crystal, space group, system, functional, remark, result
Sc2Pt3Si2, Pbam, "(010) surface, 4.3 Å film", r²SCAN, -, mean distance to the nearest neighbour 2.516 Å; distance between the film's outermost nuclei 2.810 Å; shortest distance between two atoms 2.395 Å
GeSb2Se4, R3m, "cadmium substitutional on antimony (site 1 of 2), site fraction 1/8", rev-vdW-DF2, -, lattice constant a 3.993 Å; lattice constant c 39.00 Å; mean distance from the doped site to its 6 nearest neighbours 2.875 Å; change in volume per atom -1.314 %
HgZn2S2Se, P3m1, -, PBE, -, bulk modulus 56 GPa
Si3GeCSn, Cm, -, PET-OMat-S (machine-learned potential), -, transverse speed of sound in a polycrystal 3.033 km/s; elastic Debye temperature 376.6 K
GeSi2C2Sn, Cm, "neutral tin antisite on the germanium site, 36-atom supercell, elemental reference states", PET-MAD-S 1.6 (machine-learned potential), -, formation energy 1.35 eV
potassium, -, "film with its surfaces parallel to the (111) planes, ca. 12 Å thick", r2SCAN+D3(BJ), -, work function 2.14 eV
Al2AsSb, R3m, "(11-20) slab, film thickness 8.5 Å", PBEsol, -, calculated smallest direct gap 1.295 eV
tungsten molybdenum nitride (WMoN2), Pmc21, "antimony substitutional on molybdenum, site fraction 1/8", r²SCAN, doubtful, substitution energy 5.37 eV
aluminum niobate, Pnc2, "(0 1 0) slab, film thickness 9.2 Å", r²SCAN, doubtful: it includes the strain energy of another functional's geometry, surface energy 2.00 J/m2
lanthanum titanium bismuth oxide (La2TiBiO6), R3, "neutral hydrogen at an interstitial site, 30-atom supercell, elemental reference states", LDA, doubtful: it includes the strain energy of another functional's geometry, formation energy -0.54 eV
gallium aluminum antimonide (GaAlSb2), P-4m2, -, PBE, -, lattice constant a 4.399 Å; lattice constant c 6.217 Å; density 4.697 g/cm³; mean distance to the nearest neighbour 2.693 Å; mean distance from Sb to its 4 nearest neighbours 2.693 Å
InAlO3, R3c, -, HSE06, -, calculated band gap 3.88 eV
InGa2P2As, Imm2, -, PBEsol, -, formation energy -0.29 eV/atom
cesium manganese chloride, R3m, "neutral cesium-site vacancy (site 3 of 3), supercell size: 30 atoms", PBEsol, -, calculated widest gap near the Fermi level 1.349 eV; calculated gap between filled and empty levels 0.000 eV
lanthanum copper germanide (LaCu2Ge2), I4/mmm, -, RPBE, -, density of states within about 0.4 eV of the Fermi level 0.280 states/eV per atom
lithium bromide, -, "film with its surfaces parallel to the (001) planes, ca. 14 Å thick, outermost lithium exchanged for sodium", PBEsol, -, ionization potential 6.10 eV